Calculated properties

Compound	Space group	Theory	Result
bismuth copper neptunium oxide (BiCuNpO6)	Cc, no. 9	r2SCAN+U	electrons per atom (filled shells, Np 6d) 1.7; band centre from the valence band top (filled shells, Np 6d) -4.28 eV; electrons per atom (filled shells, Np 5f) 3.5; band centre from the valence band top (filled shells, Np 5f) -2.65 eV; electrons per atom (filled shells, O 2p) 4.7; band centre from the valence band top (filled shells, O 2p) -2.99 eV
Zr-Ta-Rh compound Zr2Ta2Rh	I4/mmm, no. 139	r²SCAN	electrons per atom (filled shells, Zr 4d) 3.0; band centre from the Fermi level (filled shells, Zr 4d) -2.04 eV; electrons per atom (filled shells, Ta 5d) 4.0; band centre from the Fermi level (filled shells, Ta 5d) -1.61 eV; electrons per atom (filled shells, Rh 4d) 8.4; band centre from the Fermi level (filled shells, Rh 4d) -2.89 eV
CdHfSiO5	C2/c, no. 15	r²SCAN	electrons per atom (filled shells, O 2p) 5.1; band centre from the valence band top (filled shells, O 2p) -2.21 eV
TlMgRuF6	Cm	r²SCAN	electrons per atom (filled shells, F 2p) 5.7; band centre from the valence band top (filled shells, F 2p) -5.39 eV
CaRhIn4	Pmma	r²SCAN	electrons per atom (filled shells, Rh 4d) 8.5; band centre from the Fermi level (filled shells, Rh 4d) -2.48 eV; electrons per atom (filled shells, In 5s) 1.1; band centre from the Fermi level (filled shells, In 5s) -5.70 eV; electrons per atom (filled shells, In 5p) 2.2; band centre from the Fermi level (filled shells, In 5p) -3.05 eV
Nb-Cr-Sn compound NbCr4Sn	F-43m, no. 216	r²SCAN	electrons per atom (filled shells, Sn 5p) 2.8; band centre from the Fermi level (filled shells, Sn 5p) -4.27 eV
Ti-Mo-Ga compound Ti3Mo2Ga	Cmmm, no. 65	r²SCAN	electrons per atom (filled shells, Ga 4p) 2.6; band centre from the Fermi level (filled shells, Ga 4p) -2.54 eV
La-Pd-Cu-Zn compound La2PdCu3Zn4	P-4m2, no. 115	r²SCAN	electrons per atom (filled shells, Cu 3d) 9.8; band centre from the Fermi level (filled shells, Cu 3d) -3.12 eV; electrons per atom (filled shells, Zn 3d) 10; band centre from the Fermi level (filled shells, Zn 3d) -7.36 eV
ordered Hf0.5Ti1.5Nb	C2/m, no. 12	r²SCAN	electrons per atom (filled shells, Hf 5d) 3.1; band centre from the Fermi level (filled shells, Hf 5d) -1.54 eV; electrons per atom (filled shells, Ti 3d) 2.8; band centre from the Fermi level (filled shells, Ti 3d) -1.16 eV; electrons per atom (filled shells, Nb 4d) 4.5; band centre from the Fermi level (filled shells, Nb 4d) -1.52 eV
Ca-La-Sn compound Ca2La3Sn3	P63/mcm, no. 193	r²SCAN	electrons per atom (filled shells, Sn 5p) 3.5; band centre from the Fermi level (filled shells, Sn 5p) -1.45 eV
C7H6ClN5Zn	Cc, no. 9	r2SCAN+rVV10	electrons per atom (filled shells, Zn 3d) 9.9; band centre from the valence band top (filled shells, Zn 3d) -4.86 eV; electrons per atom (filled shells, C 2p) 2.8; band centre from the valence band top (filled shells, C 2p) -4.83 eV; electrons per atom (filled shells, N 2p) 3.4; band centre from the valence band top (filled shells, N 2p) -4.28 eV
hafnium copper germanide (HfCuGe)	P63/mmc, no. 194	r²SCAN	electrons per atom (filled shells, Ge 4p) 3.3; band centre from the Fermi level (filled shells, Ge 4p) -3.83 eV
C16H8F4I2N2O2	P-1	r2SCAN+rVV10	electrons per atom (filled shells, C 2p) 2.5; band centre from the valence band top (filled shells, C 2p) -5.72 eV; electrons per atom (filled shells, H 1s) 0.6; band centre from the valence band top (filled shells, H 1s) -6.58 eV; electrons per atom (filled shells, O 2p) 4.5; band centre from the valence band top (filled shells, O 2p) -3.03 eV
Ba4Bi3FeO12	Im-3m	r2SCAN+U	electrons per atom (filled shells, Ba 5p) 5.9; band centre from the Fermi level (filled shells, Ba 5p) -12.10 eV; electrons per atom (filled shells, Bi 6s) 1.2; band centre from the Fermi level (filled shells, Bi 6s) -9.09 eV; electrons per atom (filled shells, Bi 6p) 1.1; band centre from the Fermi level (filled shells, Bi 6p) -5.22 eV
neptunium boride (NpB6)	Pm-3m, no. 221	r²SCAN	electrons per atom (filled shells, Np 6d) 1.7; band centre from the Fermi level (filled shells, Np 6d) -5.35 eV; electrons per atom (filled shells, Np 5f) 4.3; band centre from the Fermi level (filled shells, Np 5f) -1.25 eV; electrons per atom (filled shells, B 2p) 2.4; band centre from the Fermi level (filled shells, B 2p) -6.05 eV
C11H12N4S2	P-1, no. 2	r2SCAN+rVV10	electrons per atom (filled shells, C 2p) 2.8; band centre from the valence band top (filled shells, C 2p) -5.55 eV; electrons per atom (filled shells, H 1s) 0.7; band centre from the valence band top (filled shells, H 1s) -6.29 eV; electrons per atom (filled shells, N 2p) 3.2; band centre from the valence band top (filled shells, N 2p) -5.62 eV